Simulation summary

Compound  System  Method  Remark  Result
a free-standing (010) film of 6 cation layers cut from monoclinic (P21/c) ZrO2  at -3% biaxial strain, bare  one-shot HSE06 on r²SCAN+rVV10 orbitals and geometries  not checked against measurements  surface energy (mean of both faces, relative to the equally strained crystal) 1.26 J/m2; energy relative to the bulk monoclinic (P21/c) phase without strain 391.1 meV per cation; energy of the equally strained crystal that it was cut from relative to the bulk monoclinic (P21/c) phase without strain 59.3 meV per cation
unsupported 8-cation-layer HfO2 (-101) slab cleaved from the monoclinic P21/c phase  each face with 1 O exchanged for NH per 35 Å²  r²SCAN+rVV10  not checked against measurements  surface energy (mean of both faces, relative to the crystal and free NH3 and H2O at 0 K) 2.29 J/m2; energy relative to the bulk monoclinic (P21/c) phase and free NH3 and H2O at 0 K 619.3 meV per cation; energy change from the bare film (per O replaced by NH, taking up NH3 and giving off H2O, negative if favorable) 0.948 eV
free-standing Hf0.5Zr0.5O2 slab (parent phase: polar orthorhombic Pca21, orientation: (011), cation layers: 8)  c-axis polarization, plane-by-plane Hf/Zr alternation, 1 extra Cl⁻ on the + surface and as many extra H⁺ on the − surface per 37 Å² cell  one-shot HSE06 on r²SCAN+rVV10 orbitals and geometries  not checked against measurements  surface energy (mean of both faces, relative to the crystal and free HCl at 0 K) 0.99 J/m2; energy relative to the bulk monoclinic (P21/c) phase and free HCl at 0 K 356.9 meV per cation; energy of the crystal that it was cut from relative to the bulk monoclinic (P21/c) phase 66.1 meV per cation